Compound & Symmetry & System & Functional & Density of states within about 0.4 eV of the Fermi energy [states/eV per atom] \\
\hline
Al$_3$Ta$_5$ & #65 & Ti$_{\mathrm{Ta}}$ (site 1 of 3), on 1 of 20 sublattice sites & r2SCAN & 0.579 \\
ZrSe & P63/mmc & - & r2SCAN+SOC & 0.372 \\
Ca2ZnGa4Al3 & C222 & Sn substituting for Ga (site 2 of 3), 1 in 12 & r2SCAN+SOC & 0.206 \\
LaNi6Ge4 & P-6m2 & As substituting for Ge (9-fold site), 1 in 12 & PBEsol & 0.593 \\